First-principles data

r2SCAN run on TmMg7 in Cmcm, #63 (remark: 4f moments left out) finished: net moment = 0.00 μB per atom
r2SCAN run on Zn3InGaO6 in R3m, #160 finished: computed band gap = 1.56 eV [experimental value: Zn3InGaO6 (amorphous): optical gap = 2.95 eV (298 K, nominal target composition, film Zn content differs, Tauc plot)]
r2SCAN+rVV10 run on LiSc3O4 in Pm-3m, #221 finished: shear modulus = 126 GPa, Young's modulus = 309 GPa
r2SCAN run on LiTi4N4 in I4/m, #87 finished: energy of formation = -1.67 eV per atom
r2SCAN run on (011)-oriented Ho3SbO7 surface in Cmcm, #63 (remark: 4f levels left out) finished: ionization potential = 6.25 eV
HSE06 run on TlNdSe2 in R-3m, #166 (remark: 4f levels left out) finished: computed band gap = 1.80 eV
HSE06 run on Bi2Al4O9 in Pbam finished: computed band gap = 4.10 eV
r2SCAN run on (105)-oriented UCo2Si2 surface in I4/mmm, #139 finished: surface energy = 1.99 J/m²
r2SCAN run on CaTh3As4 in Pm-3m, #221 finished: net moment = 0.00 μB per atom
r2SCAN run on ThNb2O7 in Cmcm, (010) surface finished: surface energy = 0.81 J/m²
r2SCAN run on Sm5Tl2 in C2/c, #15 finished: elongation of the equilibrium shape = 1.03, flatness of the equilibrium shape = 1.034, share of the equilibrium shape on its main form of face = 24 %, mean surface energy of the equilibrium shape = 0.94 J/m², sphericity of the equilibrium shape = 0.95
r2SCAN run on Ba5Ge2N6 in C2/c finished: electronic permittivity by r2SCAN = 5.98
r2SCAN run on Zn24Ga24PO24N23 in Cm finished: net moment = 0.00 μB per atom
r2SCAN run on half-Heusler HfRuSb, species: O2 finished: energy given off on taking up O2 = 10.34 eV per molecule, mass that the first step takes up as O2 = 1.2 %
r2SCAN run on LuSc2N3 in P-3m1, #164 finished: energy of formation = -2.12 eV per atom
r2SCAN run on VCo in Pm-3m, #221 finished: shear modulus = 105 GPa, Young's modulus = 270 GPa
r2SCAN run on NiAs-type IrSn in P63/mmc, #194 finished: energy of the cheapest swap of two unlike atoms = 3.07 eV
r2SCAN run on YPt2In in P63/mmc finished: shear modulus = 41 GPa, Young's modulus = 111 GPa
HSE06 run on YSb3Te6 in R-3m, #166 finished: computed band gap = 1.07 eV
r2SCAN+rVV10 run on Li4TaNb3O12 in R3, #146 finished: density = 5.40 g/cm³, energy above competing phases = 1 meV/atom, cohesive energy = 6.34 eV/atom
r2SCAN run on SrHf4N5 in I4/m, #87 finished: shear modulus = 156 GPa, Young's modulus = 382 GPa
r2SCAN run on Ba8ZrNb19O36 in P4/mmm, #123 finished: energy of formation = -2.85 eV per atom
PBEsol run on Hf2Zr2N3 in C2/m, #12 finished: net moment = 0.00 μB per atom
r2SCANh run on ordered Mg1.875Hg0.125C in F-43m, #216 finished: volume = 13.4 Å³ per atom